Computed values

Crystal & Symmetry & Functional & Remark & Alloy formation enthalpy from the F$\bar{4}$3m parent compounds CdO and MgO [meV/atom] \\
\hline
ordered Mg$_{0.5}$Cd$_{0.5}$O & P$\bar{4}$m2, tetragonal & r2SCAN & doubtful: it includes the strain energy of another functional's geometry & 6.613 \\
ordered Mg$_{0.25}$Cd$_{0.75}$O & P$\bar{4}$3m, cubic & r2SCAN & doubtful: it includes the strain energy of another functional's geometry & 2.992 \\